First-principles data

formula  space group  system  method  remark  result
LiAl<sub>2</sub> intermetallic  Fm-3m  -  HSE12+SOC  -  lowest Γ-point phonon frequency excluding acoustic modes (imaginary reported as negative) 201.9 cm-1
Mg<sub>6</sub>ZnAl intermetallic  Pm-3  -  hybrid DFT (HSE06)  -  lowest Γ-point phonon frequency excluding acoustic modes (imaginary reported as negative) 80.92 cm-1
Ge<sub>3</sub>Sn<sub>2</sub>S<sub>3</sub>Se<sub>2</sub>  R3m  under 2 GPa  DFT-PBEsol  -  lowest Γ-point phonon frequency excluding acoustic modes (imaginary reported as negative) 36.14 cm-1
ScAgIn<sub>2</sub> intermetallic  Fm-3m  -  SevenNet-l3i5 (machine-learned potential)  -  lowest Γ-point phonon frequency excluding acoustic modes (imaginary reported as negative) 69.12 cm-1
MgCd2ZnSe4  R3m  -  DFT-PBEsol  -  lowest Γ-point phonon frequency excluding acoustic modes (imaginary reported as negative) 28.57 cm-1
ScMoN3  Pmc21  -  PET-OMat-S+D3(BJ) (machine-learned potential)  -  lowest Γ-point phonon frequency excluding acoustic modes (imaginary reported as negative) 77.67 cm-1
D019 MoCo<sub>3</sub>  P6<sub>3</sub>/mmc  -  DFT (r2SCAN)  -  lowest Γ-point phonon frequency excluding acoustic modes (imaginary reported as negative) 130.1 cm-1
Ti<sub>2</sub>Ni intermetallic  I4/mmm  +2.4% equibiaxial strain in (001)  DFT (LDA)  -  lowest Γ-point phonon frequency excluding acoustic modes (imaginary reported as negative) 169.6 cm-1
Ag<sub>8</sub>Al intermetallic  I4/mmm  -  SevenNet-l3i5 (machine-learned potential)  -  lowest Γ-point phonon frequency excluding acoustic modes (imaginary reported as negative) 74.83 cm-1
InGa3N4  R3m  -  DFT-PBEsol  -  lowest Γ-point phonon frequency excluding acoustic modes (imaginary reported as negative) 73.92 cm-1
Ge<sub>2</sub>Bi<sub>2</sub>S<sub>5</sub>  P-3m1  -  BEEF-vdW  -  lowest Γ-point phonon frequency excluding acoustic modes (imaginary reported as negative) -106.6 cm-1
strontium tin sulfide (SrSn<sub>3</sub>S<sub>4</sub>)  R-3m  -  DFT (LDA)  -  lowest Γ-point phonon frequency excluding acoustic modes (imaginary reported as negative) 53.51 cm-1
cesium rubidium lithium bromide (CsRbLi<sub>4</sub>Br<sub>6</sub>)  C2/m  -  PET-MAD-S 1.6 (machine-learned potential)  -  lowest Γ-point phonon frequency excluding acoustic modes (imaginary reported as negative) -26.39 cm-1
zinc gallium aluminum oxide (Zn<sub>2</sub>Ga<sub>3</sub>AlO<sub>8</sub>)  R-3m  -3% equibiaxial strain in (0001)  DFT (r2SCAN)  -  lowest Γ-point phonon frequency excluding acoustic modes (imaginary reported as negative) 121.7 cm-1; ε<sub>∞</sub> (isotropic average) 3.630; mean long-wavelength refractive index 1.905; birefringence Δn (n<sub>e</sub> − n<sub>o</sub>) 0.015
Sb<sub>3</sub>AlN<sub>3</sub>P  P3m1  -  DFT (LDA)  doubtful: it relaxed to a cell whose proportions differ from the given one's by over 8%  lowest Γ-point phonon frequency excluding acoustic modes (imaginary reported as negative) -37.74 cm-1
MgSc2GeO6  R3  -  DFT-PBEsol  -  lowest Γ-point phonon frequency excluding acoustic modes (imaginary reported as negative) 201.5 cm-1; ε<sub>∞</sub> (isotropic average) 4.342; mean long-wavelength refractive index 2.084; birefringence Δn (n<sub>e</sub> − n<sub>o</sub>) -0.057